Simulation summary

## Nb2AsP in Pc, no. 7, (001) in-plane biaxial strain of -2.25%, no out-of-plane cell relaxation
PBE results
mean nearest-neighbour distance: 2.529 Å
shortest As–neighbor distance in the first coordination shell: 2.541 Å
longest As bond length in the first coordination shell: 2.572 Å